Computed values

Calculations on the hydrogen-hydrogen pair (H_i–H_i) in monoclinic HfO2 in P2_1/c (M_tot = 1 μ_B at q = -1, M_tot = 0 μ_B at q = -2, metastable state at q = -2) with HISS (remark: one charge is never the lowest (negative U); the pair isn't bound at some charges; one vibration describes it poorly; the host also self-traps holes; such barriers missed their lab check, and real ones can be far lower) yield a classical capture barrier from the configuration-coordinate curves (hole capture at charge -2) of 1.21 eV and a Marcus capture barrier (hole capture at charge -2) of 0.31 eV.
Calculations on an In atom (neighbours O at 2.08, 2.09, 2.15, 2.16 and 2.33 Å; nearest metal Zn at 3.11 Å; 3.46 Å from the defect) at interstitial H (charge 0; as H on metal; nearest metals Zn at 1.7 Å, Zn at 1.8 Å, Zn at 2.5 Å, Zn at 2.8 Å and Zn at 2.8 Å) in amorphous indium-zinc oxide (1:3 In:Zn) with LAK on r2SCAN geometries (remark: a learned potential made the glass; the structure isn't a minimum in HSE06; this form is never the stable one in HSE06) yield a net s spin on the atom (in its PAW sphere) of -0.001 electrons, a net p spin on the atom (in its PAW sphere) of -0.001 electrons and a net d spin on the atom (in its PAW sphere) of 0.000 electrons.
With scalar-relativistic r2SCAN, we obtain for an isolated pair of neutral Cr and Ba atoms (lowest electronic state found) an energy of the next electron configuration found above the lowest (1.5 Å apart) of 0.63 eV, an energy of the next electron configuration found above the lowest (1.6 Å apart) of 0.72 eV, an energy of the next electron configuration found above the lowest (1.8 Å apart) of 0.07 eV, an energy of the next electron configuration found above the lowest (2 Å apart) of 0.37 eV, an energy of the next electron configuration found above the lowest (2.2 Å apart) of 0.58 eV and an energy of the next electron configuration found above the lowest (2.4 Å apart) of 0.44 eV.
Calculations on the second intermediate along the H2SO4-mediated Si–N hydrolysis pathway of an aqueous Si(NHSiH3)2(OH)-NHSiH3 cluster representing Si3N4 (3 further explicit waters, etchant at 1 mol/L, its parts already together, associative path; at this point: adduct) with B3LYP-D4/C-PCM yield a Si-N distance (bond to the leaving group) of 1.986 Å.
With transition-state theory on ωB97M-V//r2SCAN+rVV10, we obtain for butanal adsorbed on a-Al2O3 (7.2 OH/nm²) (1.11 nm² periodic slab model) (remark: not checked against measurements; includes a surface proton's move; one patch of a glass that a learned potential made; the slab has a lower form) a Arrhenius activation energy of molecular desorption (250 °C) of 1.08 eV, a log10 of the rate constant of molecular desorption in s⁻¹ (150 °C) of 5.0, a log10 of the rate constant of molecular desorption in s⁻¹ (250 °C) of 7.5, a log10 of the rate constant of molecular desorption in s⁻¹ (350 °C) of 9.2 and a log10 of the rate constant of molecular desorption in s⁻¹ (450 °C) of 10.4.
Calculations on a free-standing (100) film of 2 cation layers cut from β (C2/m) Ga2O3 (indexed on a 12.2 × 3.0 × 5.8 Å cell, bare) with HSE06 on r2SCAN+rVV10 geometries (remark: not checked against measurements; the k-mesh can miss a band edge) yield an electron affinity (from the bulk band edge, mean of both faces) of 4.01 eV.
Calculations on the band of the symmetric Si-H stretch of SiH3 bonded to Ge (2 modes per cell) at the reacting site after the step Si2H6(g) → SiH3* + SiH3* (at neighbouring atoms of two dimers in one row (bare Ge and bare Ge)) on Si(001)-2×1 with adsorbed H on all spectator sites (slab model with a cell area of 2.4 nm²) with r2SCAN+rVV10 (remark: the product may have lower forms) yield a harmonic wavenumber (intensity-weighted mean) of 2198 cm-1, an anharmonic wavenumber (Morse estimate) of 2120 cm-1 and a harmonic wavenumber with D in place of H of 1563 cm-1.
Calculations on Cu on B's site in cubic BAs (charge -2, no free-carrier scattering, 1e20 defects/cm³) with r2SCAN + T-matrix and Boltzmann transport (remark: this method missed its lab check on dopants that give free carriers) yield a lattice thermal conductivity at 300 K (free paths limited by boundaries to 20 nm) of 18.2 W/(m K), a lattice thermal conductivity at 300 K (free paths limited by boundaries to 100 nm) of 46.7 W/(m K) and a lattice thermal conductivity at 300 K (free paths limited by boundaries to 1000 nm) of 88.0 W/(m K).
Calculations on the band of the symmetric C-H stretch of CH3 bonded to Si (3 modes per cell) at the reacting site after the step N-H* + SiMe3(NMe2) → N-SiMe3* + HNMe2 on α-cristobalite SiO2(101) with 4.9 NH2 per nm² (1.6 nm² cell) with r2SCAN+rVV10 (remark: one of several forms of this termination; the product may have lower forms) yield a mean length of the stretching bonds of 1.094 Å and a Cartesian force constant between the bond's two atoms (along the bond) of 30.0 eV/Å².
With r2SCAN+rVV10, we obtain for wurtzite AlN with Ca on 8.33% of the cation sites and Si on 8.33% of the cation sites ((0001) film at -1% biaxial strain, one quasi-random Al40Ca4Si4N48 cell, uniform polarization reversal through the layered hexagonal structure) a volume per cation site (at the transition state) of 19.07 Å³, a c/a ratio (at the transition state) of 1.465 and a calculated band gap (at the transition state) of 3.58 eV.
Calculations on Cu on Zn's site next to interstitial Li in wurtzite ZnO in P63mc (in its lowest form at each charge) with DD-r2SCAN (remark: not checked against measurements) yield a relaxation volume (charge +1, Fermi level at the valence band top) of 5.1 Å³, a relaxation volume (charge +1, Fermi level at the conduction band bottom) of 7.6 Å³, a slope of the formation energy with tensile biaxial strain in the (001) plane (charge +1, Fermi level at the valence band top) of -65 meV/%, a slope of the formation energy with tensile strain under uniaxial stress along [100] (charge +1, Fermi level at the valence band top, minimum over orientations) of -40 meV/% and a slope of the formation energy with tensile strain under uniaxial stress along [100] (charge +1, Fermi level at the valence band top, maximum over orientations) of -5 meV/%.
Calculations on polar orthorhombic (Pca21) Hf0.5Zr0.5O2 with Y on 6.25% of the cation sites and compensating vacancies on 1.56% of the O sites (clamped to the polar phase's (111) plane at -1% biaxial strain, in its own lowest orientation, one quasi-random Hf15Zr15Y2O63 cell) with r2SCAN+rVV10 (remark: not checked against measurements) yield a calculated band gap (counting any defect levels) of 3.77 eV.
Calculations on interstitial Li in 4H-SiC in P63mc (4H polytype, charge +1, no free-carrier scattering, 1e20 defects/cm³) with PBEsol (partly with r2SCAN force constants) + T-matrix and Boltzmann transport (remark: the same calculation in r2SCAN missed its lab check on dopants that give free carriers; the defect's scattering is probably a little low) yield a mean phonon-defect scattering rate (2 THz) of 0.047 ns⁻¹, a mean phonon-defect scattering rate (3 THz) of 0.23 ns⁻¹, a mean phonon-defect scattering rate (4 THz) of 0.71 ns⁻¹, a mean phonon-defect scattering rate (6 THz) of 4.0 ns⁻¹, a mean phonon-defect scattering rate (8 THz) of 25 ns⁻¹ and a mean phonon-defect scattering rate (12 THz) of 55 ns⁻¹.
With HISS, we obtain for F on O's site in amorphous In-Ga-Zn oxide (In:Ga:Zn = 1:3:2) (at an O site originally bonded to Ga at 1.79 Å, Zn at 1.94 Å, Zn at 2.10 Å, In at 2.41 Å) (remark: a learned potential made the glass; not checked against measurements; one site in one model; the ion has left its site, so it's more like an interstitial near a neutral vacancy) a transition level below conduction band (+1/-1) of -0.06 eV.
Calculations on the reaction Ru(tmm)(CO)3 → Ru(tmm)(CO)2* + CO (Ru(tmm)(CO)3 = tricarbonyl(trimethylenemethane)ruthenium) at a full inhibitor layer of trimethoxy(propyl)silane (bound by Si(nPr)(OMe)3 + H* → SiC5H13O2* + CH4O; 2.0 per nm²) on amorphous WO3 with 4.1 OH per nm² (a model of tungsten's native oxide) (1.46 nm² cell) with HSE06-D3(BJ)//r2SCAN+rVV10 (remark: not checked against measurements; one patch of a glass that a learned potential made) yield a reaction energy (from the separated reactants to the adsorbed products) of 1.39 eV and a reaction energy (from the separated reactants to the separated products) of 1.39 eV.
With LC-ωPBE-D3(BJ)/SMD//B3LYP-D4, we obtain for Si–N bond cleavage by HF together with H3O⁺ in the silicon nitride cluster model Si(NH2)3-NHSi(NH2)3 in aqueous solution (3 additional explicit water molecules, 1 M preassociated etchant, associative pathway) (remark: this method missed its lab check) a Gibbs energy of the seventh transition state relative to the separated reactants (H transfer, 25 °C) of -128.8 kJ/mol, a Gibbs energy of the seventh intermediate relative to the separated reactants (adduct, 25 °C) of -139.1 kJ/mol, a Gibbs energy of the eighth transition state relative to the separated reactants (Si-N breaks, 25 °C) of -114.3 kJ/mol and a Gibbs energy of the product complex relative to the separated reactants (25 °C) of -168.3 kJ/mol.
With r2SCAN-D4/SMD//B3LYP-D4 with no outer waters, we obtain for the complex formation equilibrium C2H3N + [Co(H2O)6]²⁺ ⇌ [Co(C2H3N)(H2O)5]²⁺ + H2O in aqueous medium (ligand, in any protonation state: acetonitrile) (remark: the same calculation in ωB97M-V/SMD missed its lab check; the method's mean absolute error on like measurements is 8.8 log units) a log10 of the binding constant at 25 °C of 0.3.
Calculations on a 2-atom Ru cluster on a free monolayer of MoS2, with one top S in 16 missing (lowest form found, unreacted with the surface) with HSE06+D3(BJ)//r2SCAN+rVV10 (remark: the same calculation in r2SCAN+rVV10 missed its lab check; each separated part has a vacancy of its own; the program warned about an electronic state) yield a binding energy per atom against isolated adatoms (positive if bound) of -0.86 eV and an energy to detach one atom as an isolated adatom of -1.72 eV.
Calculations on RuCl(CO)3 adsorbed on Al-terminated RuAl(100) with rev-vdW-DF2 (remark: some starts fell apart, so it may be short-lived) yield a shortest bond from adsorbate Ru to surface Al of 2.47 Å, a shortest bond from adsorbate Ru to surface Ru of 3.12 Å, a shortest bond from adsorbate C to surface Ru of 2.10 Å, a shortest bond from adsorbate C to surface Al of 2.13 Å, a shortest bond from adsorbate O to surface Al of 2.05 Å and a shortest bond from adsorbate Cl to surface Al of 2.28 Å.
Calculations on an ordered monolayer of the phosphonic acid C12H11O3P (R-PO(OH)2 → RPO3H* + ½ H2, R = biphenyl-4-yl) on bare Cu(100) with BEEF-vdW on rev-vdW-DF2 geometries (remark: not checked against measurements; a small difference, which magnifies errors; at one density or more, a proton has passed between the heads, so the equation gives their average form) yield a reaction energy per added molecule (on going from 4.51 to 5.26 per nm², negative if favourable) of 3.3 eV.
With RPBE ΔSCF on r2SCAN+rVV10 geometries, we obtain for a C atom (bonded to O and 2 C, and to Ru of the surface) of intact adsorbed acetone on bare Ru(0001) (coverage 0.99 per nm²) (remark: not checked against measurements) a core-level C 1s binding-energy shift (relative to C bonded to O and 2 C in gaseous acetone, after adding the adsorbate-free surface's work function) of -3.44 eV.
Calculations on the reaction Co(CH3CH(CH2)NC(CH3)NCH(CH3)CH3)(iPr-amd)* → Co(iPr-amd)* + CH3CH(CH2)NC(CH3)NCH(CH3)CH3* on Co/Si-terminated CoSi(100) (iPr-amd: N,N'-diisopropylacetamidinate) with optB88-vdW//rev-vdW-DF2 (remark: the same calculation in rev-vdW-DF2 missed its lab check; the barrier may be far too high, as the path may not begin at the reactant's lowest pose; an earlier saddle may be higher; no saddle was found on the path) yield an energy of the proposed path's top above the adsorbed reactant of 0.76 eV.
Calculations on gaseous InMe(NMe2)2 (name: bis(dimethylamido)(methyl)indium) with ωB97M-V//ωB97X-D3(BJ) yield a In 5p share of the extra electron's orbital in the relaxed anion of 39 %, a In 5s share of the extra electron's orbital in the relaxed anion of 23 %, a N 2p share of the extra electron's orbital in the relaxed anion of 16 %, a C 2p share of the extra electron's orbital in the relaxed anion of 8 %, a H 1s share of the extra electron's orbital in the relaxed anion of 5 % and a share of the extra electron's orbital in the relaxed anion that lies outside the free atoms' occupied shells of 7 %.
With r2SCAN+rVV10, we obtain for P21/c monoclinic ZrO2 with cation-site Y (12.5%) and anion-site F (6.25%) (zero stress, one Zr28Y4O60F4 special quasirandom structure (SQS)) an effective coordination number of F of 2.9 and a mean bond length of F of 2.220 Å.